Simulation summary

[DD-RSH-CAM with spin-orbit coupling] W₅Nb₈Sn₄O₃₉ in P4, #75: theoretical bandgap difference (lowest direct − fundamental, DD-RSH-CAM) = 0.07 eV
[PBEsol] SnPbAu₆ in P4/nmm, #129: atomic volume = 19.7 Å³/atom
[HSE06] In7AlAs8 in P21212: theoretical electronic band gap Eg with SOC included = 0.61 eV
[r2SCAN] Ca2Pd2Sb in Immm: formation energy = -0.92 eV/atom
[r2SCAN] Tl₂Cu₂Nb₃ in P4/mmm, #123: atomic volume = 19.2 Å³/atom
[r2SCAN+D4] KLa3NiPtTe3 in P-3m1: bulk modulus K = 47 GPa
[derived from a search for surface states (r2SCAN)] MoW₃Ga₂Cu₂O₁₆ in Pc, #7 (remark: may differ on a face or cut of like energy): bulk bandgap retention at the surface with a semilocal functional = 100 %
[r2SCAN] Zn(IO3)2 in Pa-3: shear modulus G = 26 GPa, Young's modulus = 65 GPa
[r2SCAN+rVV10] Lu4BiSb3 in Pm-3m: net magnetic moment μ = 0.00 μB/atom
[a learned potential (on structures that it relaxed and DFT didn't)] CrIn₂FeO₆ in R3, #146, ion: Cu, by: interstitial, directions: 1: MLIP migration barrier of interstitial Cu along the lowest-energy path = 1.68 eV
[r2SCAN] Ti₄Zr₅N₁₀ in Cmc2₁, #36: theoretical density = 5.99 g/cm^3, E_hull (compound itself excluded from the hull) = 116 meV atom⁻¹, cohesion energy = 6.78 eV/atom, DOS at EF = 0.31 per eV per atom
[PBEsol] Ir₃Zr₃SiP₂ in P-62m, #189, interstitial H (Hᵢ): binding energy Eb of one inserted H atom = -0.65 eV, partial atomic volume of a single added H atom = 2.6 Å3, Δμ_tot of the cell upon incorporation of a single H atom = 0.00 μB
[r2SCAN] hR24-WB₃: theoretical density = 9.82 g/cm^3, E_hull (compound itself excluded from the hull) = -23 meV atom⁻¹, cohesion energy = 6.95 eV/atom, DOS at EF = 0.09 per eV per atom
[r2SCAN] (10-13)-oriented TaBe₃N₃ surface in P6₃/mmc, #194 (remark: may be polar): surface formation energy = 2.11 J/m^2
[r2SCAN] Ga₅Gd₃O₁₂ garnet (remark: the magnetic order is undecided): net magnetic moment μ = 0.00 μB/atom
[r2SCAN+rVV10] (100)-oriented Mg₄As₂Te surface in Fd-3m, #227: surface formation energy = 0.78 J/m^2
[PBEsol] (210)-oriented BePt₂Li surface in Fm-3m, #225: workfunction = 4.08 eV
[HSE06] AcRhO3 in Pnma: theoretical band-gap energy = 1.92 eV
[r2SCAN] VTaO₅ in Pnma, #62: hole self-trapping energy = 0.57 eV, single-particle level of the hole polaron measured from the VBM = 1.68 eV
[r2SCAN+rVV10] Ti₂CF₂ in R-3m, #166: formation energy = -2.44 eV/atom
[r2SCAN] Na2Ca(O2)2 in C2/c: theoretical density = 2.81 g/cm^3, E_hull (compound itself excluded from the hull) = 62 meV atom⁻¹, cohesion energy = 3.79 eV/atom
[r2SCAN+rVV10] Sr₅TeSe₄ in R-3m, #166, neutral vacancy on the Se sublattice (V_Se): M_tot(with vacancy) − M_tot(pristine) = 0.00 μB
[r2SCAN] Th₃N₄ in R-3m, #166: theoretical density = 10.50 g/cm^3, E_hull (compound itself excluded from the hull) = -234 meV atom⁻¹, cohesion energy = 7.12 eV/atom [measured: density = 10.5 g/cm³ (rhombohedral, theoretical (full) density)]
[r2SCAN+rVV10] Cu₃SbS₃ in P2₁3, #198: formation energy = -0.21 eV/atom [measured: Cu3SbS3 (phase not stated): formation enthalpy = -189.3 kJ/mol (298 K, EMF)]
[r2SCAN] (10-10)-oriented MoZrC₂ surface in P6₃/mmc, #194: workfunction = 3.60 eV
[RPBE] UHf3C4 in R-3m, (01-15) surface: E_ads(N) from RPBE = -2.58 eV
[RPBE] Mg₅Bi₇Te₁₆ in R3m, #160 (remark: on (0001)): potential of zero charge (RPBE) = 0.53 V, RPBE electric double-layer capacitance = 13.3 μF/cm²
[r2SCAN] Be7C2N2 in Fd-3m: theoretical density = 2.59 g/cm^3, E_hull (compound itself excluded from the hull) = 82 meV atom⁻¹, cohesion energy = 5.30 eV/atom
[r2SCAN] Mg2NiB6 in Pbam (remark: the magnetic order is undecided): net magnetic moment μ = 0.00 μB/atom
[r2SCAN] Zr₂Sc₂CsN₅ in R-3m, #166: shear modulus G = 93 GPa, Young's modulus = 234 GPa
[HSE06] Na₂Ba₂O₆ in C2/m, #12: theoretical minimum direct band gap = 4.36 eV, theoretical electronic band gap Eg with SOC included = 4.36 eV
[PBEsol, at the ground state's structure] Sr3GdB3N6 in R-3m: estimated depth of the Ce³⁺ 5d level below the conduction band edge = 0.48 eV